DFT results

B2 HgCa, (221) face
functional: r²SCAN+rVV10
work function: 3.0 eV

monoclinic Hg12BiCs12Sb11Se36 in Cm, (010) face
functional: r2SCAN
surface energy: 0.2 J/m2